compound	space group	system	functional	result
NpB₂	P6/mmm, no. 191	-	PET-OMat-S (machine-learned potential)	elastic constant C44 304.8 GPa; Poisson's ratio (Hill average) 0.081; longitudinal speed of sound in a polycrystal 6.207 km/s; transverse speed of sound in a polycrystal 4.192 km/s; elastic Debye temperature 615.2 K
In5GaP4Sb2	Cm	-0.8% biaxial strain in the (001) plane	PET-OMat-S (machine-learned potential)	volume 28.3 Å³/atom